First-principles data

An O atom (neighbours Ga at 1.86 Å (which has 4 O), Zn at 2.08 Å (4 O), In at 2.22 Å (4 O), In at 2.31 Å (6 O); 4.06 Å from the defect) at an O vacancy holding one H (charge 0; as H on metal; the missing O was bonded to 1 In and 3 Zn; nearest metals Zn at 1.8 Å, Zn at 2.3 Å, Zn at 2.3 Å, In at 3.1 Å and Zn at 3.6 Å) in a-In–Ga–Zn–O with cation ratio In:Ga:Zn = 2:1:2 was studied in HSE06 on r2SCAN geometries (remark: a learned potential made the glass; this form is never the stable one in HSE06), where its l = 0 component of the spin population in the atom's PAW augmentation sphere equals 0.005 electrons and its p-electron spin moment of the atom within its PAW sphere equals 0.051 electrons.
Within DFT (r2SCAN), an In atom (neighbours O at 2.10, 2.11, 2.13, 2.14 and 2.26 Å; nearest metal In at 3.15 Å; 4.48 Å from the defect) at an O vacancy (charge +1; the missing O was bonded to 2 In and 1 Ga; nearest metals In at 1.8 Å, In at 2.2 Å, Ga at 2.8 Å, In at 3.2 Å and In at 3.5 Å) in a-In–Ga–Zn–O with cation ratio In:Ga:Zn = 10:1:1 (remark: a learned potential made the glass; it may ionize in a larger cell; this form is never the stable one in HSE06) is found to have a l = 0 component of the spin population in the atom's PAW augmentation sphere of 0.003 electrons, a p-electron spin moment of the atom within its PAW sphere of 0.002 electrons and a n_d↑ − n_d↓ in the atom's PAW sphere of 0.001 electrons.
An O atom (neighbours Ga at 1.86 Å (which has 4 O), Ga at 1.88 Å (4 O), Ga at 1.92 Å (2 O); 2.72 Å from the defect) at an O vacancy with one H 2.1 Å away (charge 0; as H on metal; the missing O was bonded to 2 Ga; the metals nearest to the vacant site are Ga at 1.2 Å, Ga at 2.2 Å, Ga at 3.2 Å, Ga at 3.5 Å and Ga at 3.5 Å) in amorphous Ga₂O₃ was studied in DFT (r2SCAN) (remark: a learned potential made the glass; this form is never the stable one in HSE06), where its l = 0 component of the spin population in the atom's PAW augmentation sphere equals 0.006 electrons and its p-electron spin moment of the atom within its PAW sphere equals 0.022 electrons.
A Ga atom (neighbours O at 1.85, 1.91 and 1.92 Å; nearest metal Zn at 2.86 Å; 1.73 Å from the defect) with the most spin in its sphere at an O vacancy with two H 2.3 and 2.4 Å away (charge +1; as H2; the missing O was bonded to 3 Ga; the metals nearest to the vacant site are Ga at 1.7 Å, Ga at 2.6 Å, Ga at 2.8 Å, Ga at 2.9 Å and Ga at 3.4 Å) in non-crystalline Ga-Zn oxide of metal composition Ga:Zn = 5:1 was studied in DFT (r2SCAN) (remark: a learned potential made the glass; this form is never the stable one in HSE06), where its l = 0 component of the spin population in the atom's PAW augmentation sphere equals 0.205 electrons, its p-electron spin moment of the atom within its PAW sphere equals 0.139 electrons and its n_d↑ − n_d↓ in the atom's PAW sphere equals -0.003 electrons.
An In atom (neighbours O at 2.08, 2.10 and 2.14 Å; nearest metal Zn at 2.96 Å; 3.41 Å from the defect) with the most spin in its sphere at an O vacancy holding one H (charge 0; as H on metal; the missing O was bonded to 4 Zn; nearest metals Zn at 1.8 Å, Zn at 2.2 Å, Zn at 2.8 Å, Zn at 2.9 Å and In at 3.4 Å) in amorphous In-Ga-Zn oxide (In:Ga:Zn = 1:3:6) was studied in HSE06 on r2SCAN geometries (remark: a learned potential made the glass; it may ionize in a larger cell; this form is never the stable one in HSE06), where its l = 0 component of the spin population in the atom's PAW augmentation sphere equals 0.239 electrons, its p-electron spin moment of the atom within its PAW sphere equals 0.053 electrons and its n_d↑ − n_d↓ in the atom's PAW sphere equals 0.005 electrons.
An O atom (neighbours Zn at 1.95 Å (which has 4 O), Zn at 2.06 Å (4 O), In at 2.13 Å (5 O), In at 2.26 Å (4 O); 3.2 Å from the defect) at an O vacancy holding one H (charge 0; as H on metal; the missing O was bonded to 2 In and 1 Ga; nearest metals Ga at 2.0 Å, In at 2.3 Å, In at 2.9 Å, Ga at 3.0 Å and In at 3.5 Å) in amorphous InGaZnO4 of low density (5.24 g/cm³) was studied in DFT (r2SCAN) (remark: a learned potential made the glass; it may ionize in a larger cell; this form is never the stable one in HSE06), where its l = 0 component of the spin population in the atom's PAW augmentation sphere equals 0.011 electrons and its p-electron spin moment of the atom within its PAW sphere equals 0.045 electrons.
Within HSE06 on r2SCAN geometries, an In atom (neighbours O at 2.13, 2.14, 2.17 and 2.38 Å; nearest metal Zn at 3.06 Å; 2.32 Å from the defect) with the most spin in its sphere at an O vacancy holding one H (charge 0; as H on metal; the missing O was bonded to 2 In and 2 Zn; nearest metals Zn at 1.9 Å, In at 2.3 Å, In at 2.3 Å, Zn at 2.5 Å and Zn at 3.1 Å) in a-In–Ga–Zn–O with cation ratio In:Ga:Zn = 3:1:1 (remark: a learned potential made the glass; it may ionize in a larger cell; this form is never the stable one in HSE06) is found to have a l = 0 component of the spin population in the atom's PAW augmentation sphere of 0.174 electrons, a p-electron spin moment of the atom within its PAW sphere of 0.076 electrons and a n_d↑ − n_d↓ in the atom's PAW sphere of 0.005 electrons.
Within HSE06 on r2SCAN geometries, an In atom (neighbours O at 2.06, 2.12, 2.13 and 2.31 Å; nearest metal Ga at 3.11 Å; 2.02 Å from the defect) with the most spin in its sphere at an O vacancy (charge +1; the missing O was bonded to 1 In and 2 Ga; nearest metals Ga at 2.0 Å, In at 2.0 Å, Ga at 2.5 Å, Ga at 3.0 Å and Ga at 3.4 Å) in non-crystalline In-Ga oxide of metal composition In:Ga = 1:2 (remark: a learned potential made the glass; this form is never the stable one in HSE06) is found to have a l = 0 component of the spin population in the atom's PAW augmentation sphere of 0.125 electrons, a p-electron spin moment of the atom within its PAW sphere of 0.080 electrons and a n_d↑ − n_d↓ in the atom's PAW sphere of 0.011 electrons.
A Zn atom (neighbours O at 1.93, 2.00 and 2.01 Å; H at 1.82 Å; nearest metal Ga at 2.92 Å; 1.56 Å from the defect) at an O vacancy holding one H (charge 0; as H on metal; the missing O was bonded to 2 Ga and 1 Zn; nearest metals Zn at 1.6 Å, Ga at 2.0 Å, Ga at 2.6 Å, Ga at 3.2 Å and Zn at 3.2 Å) in non-crystalline Ga-Zn oxide of metal composition Ga:Zn = 1:2 was studied in DFT (r2SCAN) (remark: a learned potential made the glass; it may ionize in a larger cell; this form is never the stable one in HSE06), where its l = 0 component of the spin population in the atom's PAW augmentation sphere equals 0.005 electrons, its p-electron spin moment of the atom within its PAW sphere equals 0.003 electrons and its n_d↑ − n_d↓ in the atom's PAW sphere equals 0.001 electrons.
Within DFT (r2SCAN), an In atom (neighbours O at 2.10, 2.12, 2.16, 2.18 and 2.22 Å; nearest metal In at 3.07 Å; 2.37 Å from the defect) at an O vacancy with one H 3.6 Å away (charge 0; as H on metal; the missing O was bonded to 4 In; the metals nearest to the vacant site are In at 2.0 Å, In at 2.2 Å, In at 2.4 Å, In at 2.5 Å and In at 3.5 Å) in non-crystalline In-Zn oxide of metal composition In:Zn = 5:1 (remark: a learned potential made the glass; it may ionize in a larger cell; this form is never the stable one in HSE06) is found to have a l = 0 component of the spin population in the atom's PAW augmentation sphere of 0.005 electrons, a p-electron spin moment of the atom within its PAW sphere of 0.001 electrons and a n_d↑ − n_d↓ in the atom's PAW sphere of 0.001 electrons.
Within HSE06 on r2SCAN geometries, an In atom (neighbours O at 2.12, 2.13, 2.14, 2.14 and 2.15 Å; H at 2.07 Å; nearest metal Zn at 2.92 Å; 2.07 Å from the defect) at an O vacancy holding one H (charge 0; as H on metal; the missing O was bonded to 3 In; nearest metals Ga at 2.0 Å, In at 2.3 Å, In at 2.3 Å, In at 2.6 Å and In at 3.7 Å) in a-In–Ga–Zn–O with cation ratio In:Ga:Zn = 4:1:1 (remark: a learned potential made the glass; the structure isn't a minimum in HSE06; it may ionize in a larger cell; this form is never the stable one in HSE06) is found to have a l = 0 component of the spin population in the atom's PAW augmentation sphere of 0.005 electrons, a p-electron spin moment of the atom within its PAW sphere of 0.010 electrons and a n_d↑ − n_d↓ in the atom's PAW sphere of 0.006 electrons.
Within HSE06 on r2SCAN geometries, an In atom (neighbours O at 2.02, 2.06, 2.14, 2.15 and 2.25 Å; nearest metal In at 3.26 Å; 4.81 Å from the defect) at an O vacancy with one H 3.5 Å away (charge 0; as H on metal; the missing O was bonded to 1 In, 1 Ga and 2 Zn; the metals nearest to the vacant site are In at 1.7 Å, In at 2.2 Å, In at 2.3 Å, Zn at 2.9 Å and Ga at 3.4 Å) in a-In–Ga–Zn–O with cation ratio In:Ga:Zn = 4:2:3 (remark: a learned potential made the glass; this form is never the stable one in HSE06) is found to have a l = 0 component of the spin population in the atom's PAW augmentation sphere of 0.003 electrons, a p-electron spin moment of the atom within its PAW sphere of 0.002 electrons and a n_d↑ − n_d↓ in the atom's PAW sphere of 0.001 electrons.
Within DFT (r2SCAN), an O atom (neighbours Zn at 1.87 Å (which has 3 O), In at 2.15 Å (5 O), In at 2.20 Å (6 O); 2.97 Å from the defect) at an O vacancy with one H 3.0 Å away (charge 0; as H on metal; the missing O was bonded to 2 Ga and 1 Zn; the metals nearest to the vacant site are Zn at 2.1 Å, In at 2.1 Å, In at 2.5 Å, Ga at 3.2 Å and Ga at 3.6 Å) in amorphous In-Ga-Zn oxide (In:Ga:Zn = 2:3:1) (remark: a learned potential made the glass; this form is never the stable one in HSE06) is found to have a l = 0 component of the spin population in the atom's PAW augmentation sphere of 0.010 electrons and a p-electron spin moment of the atom within its PAW sphere of 0.092 electrons.
A Ga atom (neighbours O at 1.87, 1.89 and 1.91 Å; nearest metal Zn at 3.00 Å; 3.12 Å from the defect) with the most spin in its sphere at an O vacancy holding one H (charge 0; as H on metal; the missing O was bonded to 3 Ga; nearest metals Ga at 1.8 Å, Ga at 2.1 Å, Ga at 2.3 Å, Zn at 2.8 Å and Ga at 3.1 Å) in a-In–Ga–Zn–O with cation ratio In:Ga:Zn = 1:4:1 was studied in LAK on r2SCAN geometries (remark: a learned potential made the glass; this form is never the stable one in HSE06), where its l = 0 component of the spin population in the atom's PAW augmentation sphere equals 0.222 electrons, its p-electron spin moment of the atom within its PAW sphere equals 0.133 electrons and its n_d↑ − n_d↓ in the atom's PAW sphere equals -0.007 electrons.
A Ga atom (neighbours O at 1.80, 1.81, 1.87 and 1.94 Å; nearest metal Zn at 3.11 Å; 3.86 Å from the defect) at an O vacancy holding one H (charge 0; as H on metal; the missing O was bonded to 2 Ga and 2 Zn; nearest metals Ga at 1.7 Å, Ga at 1.9 Å, Zn at 2.2 Å, Zn at 2.4 Å and Zn at 3.5 Å) in non-crystalline Ga-Zn oxide of metal composition Ga:Zn = 1:1 was studied in LAK on r2SCAN geometries (remark: a learned potential made the glass; this form is never the stable one in HSE06), where its l = 0 component of the spin population in the atom's PAW augmentation sphere equals 0.003 electrons, its p-electron spin moment of the atom within its PAW sphere equals 0.004 electrons and its n_d↑ − n_d↓ in the atom's PAW sphere equals 0.001 electrons.
An In atom (neighbours O at 2.08, 2.12, 2.12, 2.14, 2.21 and 2.54 Å; nearest metal Zn at 3.20 Å; 4.69 Å from the defect) at an O vacancy holding one H (charge 0; as H on metal; the missing O was bonded to 2 In and 1 Zn; nearest metals In at 2.1 Å, In at 2.2 Å, Zn at 2.8 Å, In at 3.5 Å and Zn at 3.7 Å) in amorphous In-Zn oxide (In:Zn = 2:1) was studied in DFT (r2SCAN) (remark: a learned potential made the glass; it may ionize in a larger cell; this form is never the stable one in HSE06), where its l = 0 component of the spin population in the atom's PAW augmentation sphere equals 0.002 electrons, its p-electron spin moment of the atom within its PAW sphere equals 0.001 electrons and its n_d↑ − n_d↓ in the atom's PAW sphere equals 0.001 electrons.
An H atom (neighbours Ga at 1.70 Å (which has 4 O), In at 2.04 Å (2 O); nearest O at 2.54 and 2.68 Å) at an O vacancy holding one H (charge 0; as H on metal; the missing O was bonded to 1 In, 1 Ga and 1 Zn; nearest metals Ga at 1.7 Å, Zn at 1.9 Å, In at 2.5 Å, In at 3.7 Å and In at 3.9 Å) in a-In–Ga–Zn–O with cation ratio In:Ga:Zn = 2:1:1 was studied in LAK on r2SCAN geometries (remark: a learned potential made the glass; it may ionize in a larger cell; this form is never the stable one in HSE06), where its l = 0 component of the spin population in the atom's PAW augmentation sphere equals 0.019 electrons.